First-principles data

At the r2SCAN meta-GGA level, tetragonal InAg3Ga4S8 (P4/m) shows a crystal density of 4.793 g/cm3, an average nearest-neighbor distance ⟨d_NN⟩ of 2.418 Å, a lattice constant a of 7.468 Å, a c of 6.049 Å, a mean separation ⟨d⟩ between indium and its 6 closest neighbors of 2.987 Å and a mean separation ⟨d⟩ between silver and its 6 closest neighbors of 2.834 Å.

According to HSE06 hybrid DFT, a neutral H vacancy in Cs3H2F (P-3m1) (24-atom cell, from the pure elements) (remark: doubtful: it includes the strain energy of another functional's geometry) has a ΔE_f of 0.93 eV.

According to r2SCAN meta-GGA, hexagonal SrPt2Si (P6222) has an E_f of -1.06 eV atom⁻¹.

According to DFT-LDA, the (10-10) surface of SrRh2 (P63/mmc) (9.3 Å film) has a mean density of states in a window of roughly ±0.2 eV centred on E_F of 1.155 states/eV per atom.

According to DFT (PBEsol), a neutral Mo vacancy (next to 4 Ta and 4 W) in Ta3W2Mo4 (P-3m1) (36-atom cell) has a mean density of states in a window of roughly ±0.4 eV centred on E_F of 0.565 states/eV per atom.

According to MACE-MPA-0 (machine-learned potential), Sr6Te4SSe (C2/m) has a transverse elastic wave velocity in the polycrystal of 2.219 km/s and a θ_D from the mean sound velocity of 223.6 K.

According to r2SCAN meta-GGA, the (001) surface plane of tetragonal RuNbO4 (P-421m) (11.5 Å film) has an average nearest-neighbor distance ⟨d_NN⟩ of 1.934 Å, a slab thickness between the outermost nuclei of 10.14 Å and a smallest interatomic separation of 1.898 Å.

According to WC, the (100) surface plane of tetragonal ScZrTaO6 (P42nm) (7.2 Å film) (remark: doubtful: it includes the strain energy of another functional's geometry) has a surface energy σ of 1.29 J m⁻².

At the PBEsol+DMFT level, HgCr2Se4 (I41/amd) shows a maximum dynamically screened moment of a d shell in the paramagnetic state of 3.273 Bohr magnetons and a highest instantaneous on-site magnetic moment of the d electrons of 3.480 Bohr magnetons.

At the DFT (PBEsol) level, cubic MgYScAl (F-43m) shows a mean density of states in a window of roughly ±0.4 eV centred on E_F of 0.655 states/eV per atom.

At the r2SCAN meta-GGA level, the (11-20) surface plane of rhombohedral SrPtAl2 (R-3m) (10.8 Å film) shows a work function Φ of 3.66 eV.

At the PBEsol+DMFT level, the (100) surface plane of tetragonal ZrWCoSi2 (I-4m2) (3.7 Å film) shows a maximum dynamically screened moment of a d shell in the paramagnetic state of 0.221 Bohr magnetons, a highest instantaneous on-site magnetic moment of the d electrons of 1.452 Bohr magnetons and a quasiparticle mass renormalization of 1.160.

According to SCAN+rVV10, the (11-20) surface plane of trigonal CsCaSbBr6 (P312) (14.7 Å film) has a VBM depth below vacuum of 6.71 eV.

At the DFT (PBEsol) level, tetragonal Nb3Ir4Zn (P4/mmm) shows a mean density of states in a window of roughly ±0.4 eV centred on E_F of 0.776 states/eV per atom.

According to r2SCAN meta-GGA, the (100) surface plane of orthorhombic TaWO4 (Pmn21) (8.3 Å film) has a work function Φ of 3.57 eV.

At the HSE06 hybrid DFT level, the (010) surface plane of orthorhombic Co5PdNi6 (Cmmm) (15.7 Å film) (remark: doubtful: it includes the strain energy of another functional's geometry) shows a surface energy σ of 1.77 J m⁻².

According to TPSS, monoclinic InAl5As6 (Pm) (remark: doubtful) has an electron band mass of 0.32 m_0.

At the HSE06 hybrid DFT level, a Sr substitutional on Ba (Sr_Ba) in tetragonal Ba6ZrO8 (I4/mmm) (1 in 12) shows a calculated maximum gap around the Fermi energy of 4.061 eV and a calculated gap between the highest occupied and lowest unoccupied levels of 4.061 eV.

At the DFT (PBEsol) level, La2AsTe (R-3m) shows a mean density of states in a window of roughly ±0.4 eV centred on E_F of 0.416 states/eV per atom.

According to HSE06 hybrid DFT, the (10-10) surface plane of hexagonal MgNi (P63/mmc) (4.3 Å film) has a work function Φ of 3.60 eV.

According to r2SCAN+SOC, Zn substituting for Al in NiAs-type AlAs (P63/mmc) (1 in 18) (remark: doubtful: it includes the strain energy of another functional's geometry) has a substitution energy E_sub of 0.89 eV.

According to r2SCAN meta-GGA, the (100) surface of Ca2Au2Cu (Immm) (8.4 Å film) has an average nearest-neighbor distance ⟨d_NN⟩ of 2.736 Å, a slab thickness between the outermost nuclei of 6.106 Å and a smallest interatomic separation of 2.536 Å.

According to DFT-LDA, the (110) surface of Zr8C3N2 (C2/m) (11.1 Å film) has a mean density of states in a window of roughly ±0.2 eV centred on E_F of 0.724 states/eV per atom.

According to DFT (PBEsol), rhombohedral KInSbH (R3m) has an isotropic shear modulus μ (Hill approximation) of 12.34 GPa, a polycrystalline Young's modulus (Hill) of 31.40 GPa, a C11 of 54.69 GPa, a C12 of 20.14 GPa and a C13 of 8.83 GPa.